Calculations on interstitial Cu in W2O3(PO4)2 [Pnma] with r2SCAN with HSE06 band edges (remark: further charges may be stable) yield a unpaired electrons (charge +2) of 1, a unpaired electrons (charge +1) of 0.00 and a unpaired electrons (charge 0) of 1.